formula  space group  system  functional  remark  result
surface-hydroxylated (0001) α-Al2O3 (areal density of bridging OH = 15.3 nm⁻²)  -  surface O atom (bonded to 2 Al, and to W of the adsorbate; 0.1 Å above the adsorbate-free surface's top heavy atom) beside the adsorbed product of the step O-H* + O-WCl4* → (O)2WCl3* + HCl (earlier: WCl5 binds at O-H and loses Cl as HCl), coverage 0.73 per nm²  r²SCAN on r²SCAN+rVV10 geometries  the product may have lower forms; less sure, as electrons probably drifted into a level that the hole pulls down  Bader charge of O (with the core hole, counting its charge) -0.79 e
HfSiO4  I41/amd  B on Si's site next to Y on Hf's site, charge 0  r²SCAN  -  Bader charge of O (one atom 1.0 Å from the defect's centre) -0.80 e; Bader charge of O (mean over 2 atoms 2.3 Å from the defect's centre) -1.50 e; Bader charge of O (one atom 2.5 Å from the defect's centre) -0.81 e; Bader charge of O (mean over 2 atoms 2.6 Å from the defect's centre) -1.47 e; Bader charge of Si (one atom 2.6 Å from the defect's centre) 3.19 e; Bader charge of O (one atom 2.9 Å from the defect's centre) -1.50 e
β-Si3N4 (0001) with surface densities of 6.0 nm⁻² for OH and 6.0 nm⁻² for NH  -  surface O atom (bonded to Si, and to Al of the adsorbate; accepting an H bond from N; 0.1 Å below the adsorbate-free surface's top heavy atom) beside intact adsorbed AlMe2Cl, coverage 0.67 per nm²  r²SCAN on r²SCAN+rVV10 geometries  the surface is metastable, as it has a lower form; a bond of the surface opens  Bader charge of O (ground state) -1.62 e; Bader charge of O (with the core hole, counting its charge) -0.93 e
beta-Ga2O3  C2/m  Br on O's site, charge +1, on the O site with 3 Ga at 1.84 to 1.94 Å  r²SCAN  -  Bader charge of O (mean over 4 atoms 3.1 Å from the defect's centre) -1.29 e; Bader charge of Ga (mean over 2 atoms 3.1 Å from the defect's centre) 1.91 e; Bader charge of O (one atom 3.2 Å from the defect's centre) -1.29 e
Mo(110)/a-Al2O3/Mo(110) stack with 6.2 extra O atoms per nm²  -  O atom (bonded to 1 B at 1.37 Å and 1 Al at 1.77 Å with an angle of 119°; bonded to the added B; 2.5 Å into the amorphous Al2O3 from the electrode's outer plane) at interstitial B (1.2 Å outside the electrode's outer plane) in a stack  r²SCAN  one small model of the interface; the stack has a lower, rebuilt form; includes a wider rearrangement of the stack; atoms move off their sites  Bader charge of O (ground state) -1.68 e; gain of electrons on the atom with a core hole (in the bands within about 1 eV of the Fermi level) -0.03
amorphous Al2O3 layer between (001)-oriented TaN electrodes  -  O atom (bonded to 4 Al at 1.78 to 2.16 Å; 5.2 Å into the amorphous Al2O3 from the electrode's outer plane) in a stack  r²SCAN  one small model of the interface; the stack has a lower, rebuilt form  Bader charge of O (ground state) -1.74 e; gain of electrons on the atom with a core hole (in the bands within about 1 eV of the Fermi level) 0.00
monoclinic hafnium(IV) oxide  P21/c  yttrium-for-hafnium substitution adjacent to a carbon-for-oxygen substitution, charge +3, on the O site with 3 Hf at 2.04 to 2.14 Å  r²SCAN  -  Bader charge of O (one atom 3.0 Å from the defect's centre) -1.36 e; Bader charge of O (one atom 3.1 Å from the defect's centre) -1.35 e; Bader charge of O (one atom 3.2 Å from the defect's centre, the lower in value of 2 sorts there) -1.37 e; Bader charge of O (mean over 2 atoms 3.2 Å from the defect's centre, the higher in value of 2 sorts there) -1.31 e; Bader charge of O (one atom 3.3 Å from the defect's centre) -1.35 e; Bader charge of Hf (one atom 3.5 Å from the defect's centre) 2.64 e
pristine rhodium (111) substrate  -  O atom (in CO; bonded to C; one of 2 alike) of the adsorbed product of the step Co(C5H5)(CO)* → Co(C5H5)* + CO* (earlier: CoCp(CO)2 dissociates at its bond to CO), coverage 1.01 per nm²  r²SCAN on r²SCAN+rVV10 geometries  may be in another magnetic state; the product may have lower forms  Bader charge of O (ground state) -1.11 e; Bader charge of O (with the core hole, counting its charge) -0.73 e; adsorbate's gain of Bader electrons with the core hole (which overstates the charge transfer) 0.91
amorphous Ta2O5 surface with OH at an areal density of 4.7 nm⁻²  -  surface O atom (bonded to H and Ta, and to Ti of the adsorbate; 1.1 Å below the adsorbate-free surface's top heavy atom) beside the adsorbed product of the step O-Ti(NMe2)3* + H2O → O-Ti(NMe2)2(OH)* + HNMe2 (earlier: Ti(NMe2)4 binds at O-H and loses NMe2 as HNMe2), coverage 0.79 per nm²  r²SCAN on r²SCAN+rVV10 geometries  one small patch, and a learned potential made the glass; the surface is metastable, as it has a lower form; the product may have lower forms  Bader charge of O (ground state) -1.31 e; Bader charge of O (with the core hole, counting its charge) -0.81 e
W(110)/a-Al2O3/W(110) stack with 6.2 extra O atoms per nm²  -  O atom (bonded to 3 Al at 1.78 to 1.92 Å; 2.5 Å from the defect's centre; 3.7 Å into the amorphous Al2O3 from the electrode's outer plane) at an O vacancy (1.4 Å outside the electrode's outer plane) in a stack  r²SCAN  one small model of the interface; the stack has a lower, rebuilt form  Bader charge of O (ground state) -1.73 e; gain of electrons on the atom with a core hole (in the bands within about 1 eV of the Fermi level) 0.00
quartz-type germanium(IV) oxide  -  yttrium-for-germanium substitution adjacent to a fluorine-for-oxygen substitution, charge 0, atom: O with 1 Ge at 1.71 Å and 1 Y at 2.08 Å, 2.1 Å from the defect  r²SCAN  -  Bader charge of O (ground state) -1.29 e; change in the Bader charge of O (from the perfect crystal) -0.03 e
clean (111) facet of bixbyite-structured In2O3  -  surface O atom (bonded to H and 3 In; 0.1 Å above the adsorbate-free surface's top heavy atom) beside reacted HCl (split into Cl (on In) and H (on O)), coverage 0.56 per nm²  r²SCAN on r²SCAN+rVV10 geometries  other products may be lower  Bader charge of O (ground state) -1.32 e; Bader charge of O (with the core hole, counting its charge) -0.85 e
clean C54-TiSi2(001)  -  O atom (bonded to Si and Ti of the surface) of reacted SO2 (split into 2 × O (on Si and Ti) and S (on Si and Ti)), coverage 0.64 per nm²  r²SCAN on r²SCAN+rVV10 geometries  the thin slab distorts; the surface is metastable, as it has a lower form; other products may be lower  Bader charge of O (ground state) -1.39 e; Bader charge of O (with the core hole, counting its charge) -0.89 e; adsorbate's gain of Bader electrons with the core hole (which overstates the charge transfer) 0.54
amorphous InGaZnO4 surface with OH at an areal density of 6.9 nm⁻²  -  O atom (in C5H8InO3; bonded to H and In, and to In of the surface; donating an H bond to O) of the adsorbed product of the step O-In(acac)2* + H2O → O-In(OH)(acac)* + Hacac (earlier: In(acac)3 binds at O-H and loses acac as Hacac), coverage 0.86 per nm²  r²SCAN on r²SCAN+rVV10 geometries  one small patch, and a learned potential made the glass; the surface is metastable, as it has a lower form; the product may have lower forms  Bader charge of O (ground state) -1.36 e; Bader charge of O (with the core hole, counting its charge) -1.01 e; adsorbate's gain of Bader electrons with the core hole (which overstates the charge transfer) 0.27
α-quartz SiO2  P3221  Al on Si's site next to interstitial Cu, charge 0, atom: O with 1 Si at 1.61 Å, 1 Al at 1.77 Å and 1 Cu at 2.11 Å, 1.8 Å from the defect  r²SCAN  -  Bader charge of O (ground state) -1.59 e; change in the Bader charge of O (from the perfect crystal) 0.04 e
(0001)-oriented hexagonal La2O3 with a hydroxylated surface carrying 10.0 OH sites per nm²  -  surface O atom (bonded to 3 La, and to B of the adsorbate; 0.8 Å below the adsorbate-free surface's top heavy atom) beside reacted B2H6 (rearranged), coverage 0.83 per nm²  r²SCAN on r²SCAN+rVV10 geometries  one of several forms of this termination; the surface is metastable, as it has a lower form; other products may be lower; a little less sure, as it converged slowly  Bader charge of O (with the core hole, counting its charge) -0.91 e
pristine Cu2O (111) facet  -  surface O atom (bonded to 3 Cu, and to B of the adsorbate; 0.1 Å below the adsorbate-free surface's top heavy atom) beside reacted B2H6 (rearranged), coverage 0.81 per nm²  r²SCAN on r²SCAN+rVV10 geometries  another termination may be more stable; the surface is metastable, as it has a lower form; includes a rearrangement of the slab; other products may be lower  Bader charge of O (ground state) -1.31 e; Bader charge of O (with the core hole, counting its charge) -0.85 e
fluorinated wurtzite ZnO(10-10), with 11.9 F per nm²  -  O atom (bonded to H and C; donating an H bond to O) of intact adsorbed hexafluoroacetylacetone (enol), coverage 0.75 per nm²  r²SCAN on r²SCAN+rVV10 geometries  the surface is metastable, as it has a lower form; at best metastable, as a reacted form is lower; a bond of the surface opens  Bader charge of O (ground state) -1.20 e
surface-hydroxylated m-ZrO2(-111) (4.5 OH_br/nm²)  -  surface O atom (bonded to H and Zr; accepting an H bond from O; 0.3 Å above the adsorbate-free surface's top heavy atom) beside intact adsorbed Ti(NMe2)4, coverage 0.75 per nm²  r²SCAN on r²SCAN+rVV10 geometries  a bond of the surface opens  Bader charge of O (ground state) -1.25 e; Bader charge of O (with the core hole, counting its charge) -0.98 e
TiN  Fm-3m  cleavage through a sheet of O on N sites in the (100) plane, 2.79 O per nm² or 1 per 4 primitive cells of the plane, neutral cell, cut between atomic planes 2.12 Å apart, with Ti and N outermost on both sides, with O on the relaxed surface after cleaving  r²SCAN  -  Bader charge of O -1.44 e; shortest O-Ti distance 2.199 Å; height of O above the outermost host atom -0.04 Å
bare bixbyite Y2O3(111)  -  O atom (in C5H7O2; bonded to C, and to Y of the surface) of reacted acetylacetone (enol) (split into C5H7O2 (on Y) and H (on O)), coverage 0.52 per nm²  r²SCAN on r²SCAN+rVV10 geometries  other products may be lower  Bader charge of O (ground state) -1.26 e; Bader charge of O (with the core hole, counting its charge) -0.75 e; adsorbate's gain of Bader electrons with the core hole (which overstates the charge transfer) 0.16
hydroxylated MgO(111), with 13.1 bridging OH per nm²  -  surface O atom (bonded to 2 H and 3 Mg; donating an H bond to F, donating an H bond to O; 0.2 Å above the adsorbate-free surface's top heavy atom) beside intact adsorbed WF6, coverage 1.09 per nm²  r²SCAN on r²SCAN+rVV10 geometries  at best metastable, as a reacted form is lower; a bond of the surface opens  Bader charge of O (ground state) -1.43 e; Bader charge of O (with the core hole, counting its charge) -0.90 e
ordered Hf0.5Zr0.5O2  Pc  scandium-for-hafnium substitution adjacent to a scandium-for-hafnium substitution, polar orthorhombic phase, Hf and Zr in alternate (001) planes, charge 0  r²SCAN  -  Bader charge of O (one atom 0.9 Å from the defect's centre) -0.75 e; Bader charge of O (one atom 1.7 Å from the defect's centre) -0.72 e; Bader charge of O (one atom 2.0 Å from the defect's centre) -1.31 e; Bader charge of O (one atom 2.6 Å from the defect's centre) -1.32 e; Bader charge of O (one atom 2.7 Å from the defect's centre) -1.34 e; Bader charge of Zr (one atom 2.9 Å from the defect's centre) 2.66 e
clean, dimerized Si0.5Ge0.5(100) with p(2x2) dimer buckling  -  O atom (bonded to O, and to Si of the surface) of intact adsorbed O2, coverage 0.82 per nm²  r²SCAN on r²SCAN+rVV10 geometries  one random arrangement of the alloy; at best metastable, as a reacted form is lower; less sure, as electrons probably drifted into a level that the hole pulls down  Bader charge of O (with the core hole, counting its charge) -0.50 e; adsorbate's gain of Bader electrons with the core hole (which overstates the charge transfer) 0.47